Calculated properties

compound  symmetry  system  theory  remark  hole mass (harmonic mean over directions) [m_e]
ordered In₀.₅Al₀.₅Sb  R3m, no. 160  [0001] axis strained uniaxially by -2%  r²SCAN  -  0.109
ordered In₄Ge₀.₅Si₀.₅O₈  P1̄, no. 2  -  GGA-PBE  doubtful  5.001
PbSrSn2O6  P4mm  -  GGA-PBE  doubtful  1.587
CuScW₂O₈  P2, no. 3  -  LDA  doubtful  1.890
ordered Sc₀.₇₅Al₀.₂₅N  R3̄m, no. 166  [112̄0] axis strained uniaxially by -0.5%  GGA-PBE  doubtful: the gap is so narrow that the bands may be inverted  0.408
Cs₂LiLuCl₆  R3̄m, no. 166  -  r²SCAN+rVV10  -  1.886
LiNbO₃  P2₁/c, no. 14  [010] axis strained uniaxially by +2%  GGA-PBEsol  doubtful  3.382
TiSi₃O₈  C222, no. 21  -  PW91  doubtful  2.375
InGaS2  Pmn21  -  rSCAN  -  0.466
ordered ZnS₀.₂₅Se₀.₅Te₀.₂₅  P3m1, no. 156  +2.4% isotropic strain within the (0001) plane  revPBE  -  0.291
HfSi₂O₆  C222, no. 21  +3.6% shear, axes [100] and [001]  GLLB-SC  doubtful  3.501
YGaAl2N4  P-42m  -  r²SCAN  -  1.481
ordered InCl₀.₅Br₀.₅  R3̄m, no. 166  -  GGA-PBE  doubtful  0.252
Ti₂Si₃C₅  P3m1, no. 156  external pressure of 8 GPa  GLLB-SC  -  1.896
ordered ScGa₀.₅Al₀.₅O₃  P6̄m2, no. 187  external pressure of 4 GPa  LDA  -  1.090
ordered Hf₀.₅Ti₀.₅O₂  I4̄m2, no. 119  -1.2% isotropic strain within the (001) plane  r²SCAN  -  2.817